| Compound | Space group | System | Functional | N(E) within ~0.4 eV of E_F [states/eV per atom] |
|---|---|---|---|---|
| Cu₃AsS₄ | P-43m | substitutional Pd impurity at the Cu site (PdCu), 16.7% Pd-doped | DFT-r2SCAN | 0.399 |
| SnZnCa | F-43m | substitutional Ga impurity at the Sn site (GaSn), 1/8 substitution | DFT-HSE06 | 0.141 |